DFT results

With PBEsol on r2SCAN+rVV10 geometries, we obtain for a ferroelectric o-phase (Pca21) Hf0.5Zr0.5O2 (001) layer between two grounded Mo (110) contacts (film: ordered alloy of 8 cation planes, electrodes: bcc Mo strained to the film, interfaces: abrupt, single domain, P reference: cubic fluorite, added O at top interface: 1/6 per outermost cation, P direction: toward top interface) (remark: not checked against measurements) an n-type Schottky barrier shift at the top interface with respect to the stoichiometric case of 0.13 eV. Calculations on Si at the coincidence interface of Ir(111) with Si-terminated 3C-SiC(111) (solute coverage 1 atom per 0.77 nm², 4:3 coincidence cell, 30° rotation, SiC strained 1.9% and 1.9%) with DFT (r2SCAN) (remark: not checked against measurements; an idealized interface, with no sites tried inside the SiC; the conductor would break within itself first) yield a free-surface segregation energy in iridium, solute on the Ir fracture surface, referenced to a bulk substitutional site (negative if bound) of -0.99 eV. Calculations on the reaction Co(Cp)* + H* → Co* + CpH* on Co(0001) with harmonic transition-state theory on optB88-vdW//rev-vdW-DF2 (remark: the same calculation in rev-vdW-DF2 missed its lab check on barriers; only an estimate, as no saddle converged) yield a log₁₀(k1/s⁻¹), forward step, per site with θ = 1 for each adsorbed reactant, T = 200 °C of -2.4, a log₁₀(k1/s⁻¹), forward step, per site with θ = 1 for each adsorbed reactant, T = 300 °C of 0.1, a log₁₀(k1/s⁻¹), forward step, per site with θ = 1 for each adsorbed reactant, T = 400 °C of 1.9 and a log10 kb (s⁻¹ per site, unit coverages) at 300 °C of 8.1. With rev-vdW-DF2//PBE0-D3(BJ), we obtain for the gas-phase reaction Al(CH3CH(CH2)CH3)2F → Al(CH3CH(CH2)CH3)(CH3CHCH2)F + CH3 (remark: not checked against measurements) an enthalpy change for the reaction at 298 K of 308.8 kJ mol⁻¹.